[r2SCAN+D3(BJ)] WMo2S2Se4 [Cm], +2.4% uniaxial strain along [010] (remark: without LO-TO splitting): highest zone-center phonon = 407 cm⁻¹
[PBEsol] LiBeAs [P4/nmm], (100) plane strained biaxially by -1.5% (remark: without LO-TO splitting): highest zone-center phonon = 575 cm⁻¹
[PBEsol] Mg2Cd2S3Se [R3m] (remark: without LO-TO splitting): highest zone-center phonon = 365 cm⁻¹
[LDA] PbHgBr2I2 [C2/m] (remark: without LO-TO splitting): highest zone-center phonon = 131 cm⁻¹
[r2SCAN] CsKPbF6 [P312] (remark: without LO-TO splitting): highest zone-center phonon = 499 cm⁻¹
[r2SCAN] Hf2Ni2Sn [Cmmm] (remark: without LO-TO splitting): highest zone-center phonon = 261 cm⁻¹
[r2SCAN] ScZr2Al [I-4m2] (remark: without LO-TO splitting): highest zone-center phonon = 258 cm⁻¹
[r2SCAN] TiTa2C3 [Immm] (remark: without LO-TO splitting): highest zone-center phonon = 676 cm⁻¹
[r2SCAN] SrCa5P3At3 [Cm], 3 GPa (remark: without LO-TO splitting): highest zone-center phonon = 290 cm⁻¹
[r2SCAN] Ba2CrNbSO5 [I4mm] (remark: not the ground state; without LO-TO splitting): highest zone-center phonon = 688 cm⁻¹
[PET-MAD-S 1.6 (machine-learned potential)] Zr2CTe [P63/mmc] (remark: without LO-TO splitting): highest zone-center phonon = 510 cm⁻¹
[PBEsol] Cr6ZnSi [P4/mmm] (remark: doubtful; without LO-TO splitting): highest zone-center phonon = 376 cm⁻¹